| Formula | Symmetry | System | Functional | Remark | Result |
|---|---|---|---|---|---|
| CsMn₂F₇ | Cmmm | - | DFT (r2SCAN) | - | net magnetic moment μ 0.0 Bohr magnetons per atom |
| AgCu2Sn | Pm | - | DFT (LDA) | - | minimum distance from Cu to its nearest neighbors 2.560 Å; distance from copper to the furthest atom in its first coordination sphere 3.108 Å |
| MgSn₅O₆ | P4mm | - | r²SCAN+D3(BJ) | - | lattice parameter a 3.820 Å; c 14.23 Å; ρ 5.709 g cm⁻³; ⟨dNN⟩ 2.154 Å; minimum distance from Sn to its nearest neighbors 2.199 Å; distance from tin to the furthest atom in its first coordination sphere 2.248 Å |
| HNiS2 | Cmcm | - | DFT (r2SCAN) | - | calculated band gap 0.0 eV |
| HfZr₂Ta₂N₅ | R3̄m | - | vdW-DF-cx | - | volume per atom 11 Å³/atom |
| Fe2C | Pnnm | +1.5% biaxial strain in the (100) plane | DFT-PBEsol | - | volume per atom 9 Å³/atom |
| Ga₂CS | R3̄m | - | RPBE | - | density of states at the Fermi level 0.304 states/eV per atom; mean Fermi velocity ⟨vF⟩ 6.360 10⁵ m/s |
| HfZrO₄ | P4̄m2 | - | SevenNet-l3i5 (machine-learned potential) | - | volume per atom 12 Å³/atom |
| HfWSiC | Pmmm | - | DFT-PBE | doubtful | mean Fermi velocity ⟨vF⟩ 5.015 10⁵ m/s |
| RuCoNi₂Si₈ | P4mm | - | PET-OMat-S (machine-learned potential) | - | volume per atom 14 Å³/atom |
| LiNiO₂ | P4/mmm | in the unit cell of LiTiO₂ | LDA+U | - | density of states within about 0.2 eV of the Fermi energy 0.443 states/eV per atom; mean Fermi velocity ⟨vF⟩ 2.965 10⁵ m/s; spin polarization near EF 86.44 % |
| AuAlO2 | R-3m | - | SevenNet-0 (machine-learned potential) | - | minimum optical phonon frequency ω_min at the Γ point (imaginary modes negative) 100.8 1/cm |